Simulation summary

Within DFT (PBEsol), V7Mo (space group P4/mmm) is found to have a volume of 13 Å^3/atom.
Within r²SCAN+D3(BJ), Mo3SSe5 (space group Cm, monoclinic) is found to have a volume of 20 Å^3/atom.